First-principles data

[r2SCAN] monoclinic Sr2YHfO6 [P2_1/c, No. 14]: states at Fermi level with spin-orbit coupling = 0.71 per eV per atom
[r2SCAN] tetragonal HfTiZn [P4/mmm, No. 123]: states at Fermi level with spin-orbit coupling = 0.77 per eV per atom, cohesive energy with spin-orbit coupling = 4.22 eV/atom
[r2SCAN] CoNi5Pt6 [Cmmm]: states at Fermi level with spin-orbit coupling = 0.91 per eV per atom, cohesive energy with spin-orbit coupling = 4.99 eV/atom
[r2SCAN] orthorhombic Sr2NiAu [Amm2, No. 38]: states at Fermi level with spin-orbit coupling = 0.47 per eV per atom